First-principles data

According to GGA-PBEsol, In_2 cluster on the hydroxylated (1̄11) surface of monoclinic HfO₂ with 2.3 nm⁻² terminal OH and 2.3 nm⁻² bridging OH (putative global minimum, unreacted with the surface) (remark: the same calculation in r2SCAN+rVV10 missed its lab check) has an E_b = [n E_adatom/slab − E_cluster/slab − (n − 1) E_slab]/n of 0.24 eV, a detachment energy of one atom to an isolated adatom of 0.48 eV and an E_b/n relative to isolated gas-phase atoms (positive = bound) of 1.65 eV. According to GGA-PBEsol, Zn6 on S-deficient monolayer MoS₂ (freestanding, one S vacancy per 16 top S sites) (putative global minimum, unreacted with the surface) (remark: the same calculation in r2SCAN+rVV10 missed its lab check; each separated part has a vacancy of its own; a larger cell may hold a lower, longer shape) has an E_b = [n E_adatom/slab − E_cluster/slab − (n − 1) E_slab]/n of -0.06 eV, a detachment energy of one atom to an isolated adatom of -0.03 eV, a fragmentation energy, N → 4 + 2 atoms, both fragments adsorbed of 0.15 eV and a fragmentation energy, N → 3 + 3 atoms, both fragments adsorbed of 0.00 eV. At the r2SCAN+rVV10 level, Re_4 cluster adsorbed on Al(111) (lowest-energy configuration found, surface reaction allowed) (remark: this method missed its lab check; includes a reaction with the surface) shows an E_b = [n E_adatom/slab − E_cluster/slab − (n − 1) E_slab]/n of 2.72 eV, a formation energy per atom with respect to bulk metal of 1.12 eV and an E_b/n relative to isolated gas-phase atoms (positive = bound) of 6.84 eV. According to rev-vdW-DF2, a 3-atom Ti cluster on bare β-Si3N4(0001) (lowest form found, including any reaction with the surface) (remark: the same calculation in r2SCAN+rVV10 missed its lab check; may include a change of the surface itself; it reacts with the surface, and a lower structure may well be missing; the surface is metastable, as it has a lower form) has an E_b = [n E_adatom/slab − E_cluster/slab − (n − 1) E_slab]/n of -0.49 eV, a formation energy per atom with respect to bulk metal of -1.91 eV and an E_b/n relative to isolated gas-phase atoms (positive = bound) of 7.29 eV.